Calculated properties

As substituting for Si at the coincidence interface of Si-terminated NiSi2(111) with O-terminated α-quartz SiO2(0001), substituting for Si 0.7 Å from the interface plane, one solute atom per 0.88 nm², matched at 7:4 surface cells, rotated by 19.1°, SiO2 strained by 2.4% and 2.4% by r2SCAN (remark: not checked against measurements; an idealized interface, with no sites tried inside the SiO2; the partner has distorted) → solute segregation energy, referenced to a substitutional site in bulk NiSi2 (negative values favour segregation) -1.07 eV